Calculated properties

Calculations on triclinic Ba4Mg2AsO5 [P1, No. 1] (distant pair) with PBEsol yield an interaction energy of the pair (negative for attraction) of -3.136 eV. Calculations on an isolated sheet of rhombohedral ZrSn2Se6 [R-3, No. 148] (3 monolayers) with LDA yield an ionization energy of 6.20 eV. Calculations on triclinic Cu4Hg2Si2S4Te3Se [P1, No. 1] with HSE06 yield a formation energy of -0.37 eV/atom. With vdW-DF3-opt1, we obtain for a (010) film of La2AgSi (about 9 Å thick (on the ordered crystal's own axes), with Cu for the outermost Ag) a work function of 3.06 eV. Calculations on YHOS [P21/m] with HSE06 yield a formation energy of -2.23 eV/atom. With r2SCAN+rVV10, we obtain for an isolated sheet of orthorhombic MoSeTe [Imm2, No. 44] (2 monolayers) a cleavage energy of 0.38 J/m2. With DSH, we obtain for neutral antisite thallium on the tantalum sublattice in orthorhombic Fr2TlTaO4 [Imm2, No. 44] (calculated in a cell of 32 atoms) (remark: doubtful) a calculated widest gap near the Fermi level of 2.834 eV and a calculated gap between filled and empty levels of 2.834 eV. With SOGGA, we obtain for a neutral Ga vacancy (next to 10 Ga, 1 Sr and 3 Zn) in SrZn3Ga9 [P-1] (26-atom cell) a density of states within about 0.4 eV of the Fermi level of 0.358 states/eV per atom. Calculations on trigonal Ca2H3Cl [P-3m1, No. 164] with PET-OMat-S (machine-learned potential) yield a bulk modulus of 43 GPa. Calculations on an isolated sheet of monoclinic In2Ga6Se7S [Cm, No. 8] (1 layer thick) with r2SCAN+D3(BJ) yield a cleavage energy of 0.26 J/m2. With LDA, we obtain for tetragonal BaPdAlSi2(100) surface [I-4m2, No. 119] (thickness t = 4.3 Å) a work function of 3.00 eV. Calculations on an iodine atom occupying a tellurium lattice site (5-fold site) in monoclinic Sc4Te4Se [C2/m, No. 12] (substituted fraction x = 1/12) with HSE06 yield a substitution energy of 0.81 eV. Calculations on monoclinic Au3Ag7 [C2/m, No. 12] with r2SCAN yield a formation energy of -0.07 eV/atom. With PBEsol, we obtain for MgPt4Pd4 [I4/mmm] a formation energy of -0.26 eV/atom. Calculations on the (100) surface of Ca2CuO3 [Immm] (9.7 Å film) with r2SCAN yield a density of states within about 0.2 eV of the Fermi level of 0.207 states/eV per atom. Calculations on a neutral hafnium monovacancy (next to 2 B and 3 N) in orthorhombic Hf4BN2 [Cmcm, No. 63] (relative to the pure elements, supercell of 42 atoms) with optPBE-vdW (remark: doubtful: it includes the strain energy of another functional's geometry) yield a formation energy of 3.36 eV.